First-principles data

| Formula | Space group | Case | Method | Remark | Result |
|---|---|---|---|---|---|
| AgAuCuSn | - | (010) film, about 9 Å thick (on the ordered crystal's own axes), with In for the outermost Ag | GGA-PBEsol | - | mean distance to the closest neighbouring atom 2.731 Å; thickness t measured between outermost atomic centres 7.974 Å; first-neighbor distance from a substitutional site to the film's host atoms 2.780 Å |
| CaRu2O6 | P-31m | (11-20) surface, 7.8 Å film | r²SCAN | - | mean distance to the closest neighbouring atom 1.902 Å; geometric slab thickness excluding atomic radii 7.126 Å; minimum interatomic distance 1.722 Å |
| TiTaNbMo₆ | Fmm2, orthorhombic | (010) face, 13.3 Å thick film | r²SCAN | - | mean distance to the closest neighbouring atom 2.671 Å; geometric slab thickness excluding atomic radii 11.06 Å; minimum interatomic distance 2.664 Å |
| FeAuSb₄ | P2₁/c, monoclinic | (010) face, 6.4 Å thick film | GGA-PBEsol | - | mean distance to the closest neighbouring atom 2.464 Å; geometric slab thickness excluding atomic radii 4.722 Å; minimum interatomic distance 2.430 Å |
| CoPdNi₂ | P4/mmm, tetragonal | (110) face, 3.6 Å thick film | r²SCAN | - | mean distance to the closest neighbouring atom 2.382 Å; geometric slab thickness excluding atomic radii 2.050 Å; minimum interatomic distance 2.320 Å |
| La₂ZnSi | P2₁/m, monoclinic | (010) face, 6.2 Å thick film | r²SCAN | - | mean distance to the closest neighbouring atom 2.798 Å; geometric slab thickness excluding atomic radii 4.237 Å; minimum interatomic distance 2.511 Å |
| VMo2 | Cmcm | (010) surface, 19.5 Å film | r²SCAN | - | mean distance to the closest neighbouring atom 2.639 Å; geometric slab thickness excluding atomic radii 17.42 Å; minimum interatomic distance 2.610 Å |
| SrAu₂Zn₂ | P4/nmm, tetragonal | (100) face, 6.8 Å thick film | r²SCAN | - | mean distance to the closest neighbouring atom 2.700 Å; geometric slab thickness excluding atomic radii 4.903 Å; minimum interatomic distance 2.501 Å |
| Rb₂SrSnTe₄ | I-42m, tetragonal | (001) face, 11.9 Å thick film | HSE | - | mean distance to the closest neighbouring atom 3.041 Å; geometric slab thickness excluding atomic radii 11.20 Å; minimum interatomic distance 2.755 Å |
| ZnInNO | Pmc21 | (010) surface, 5.8 Å film | HSE | doubtful: the cells may differ in a second way, such as a distortion that only some of them made, so their differences needn't come from the stated change | mean distance to the closest neighbouring atom 1.969 Å; geometric slab thickness excluding atomic radii 3.800 Å; minimum interatomic distance 1.933 Å |
| Nb3Au2 | - | (110) film, about 10 Å thick, with Ta for the outermost Nb | GGA-PBEsol | - | mean distance to the closest neighbouring atom 2.749 Å; thickness t measured between outermost atomic centres 7.320 Å; first-neighbor distance from a substitutional site to the film's host atoms 2.681 Å |
| Mo3IrPt2 | P2/m | (100) surface, 4.9 Å film | r²SCAN | - | mean distance to the closest neighbouring atom 2.671 Å; geometric slab thickness excluding atomic radii 3.020 Å; minimum interatomic distance 2.642 Å |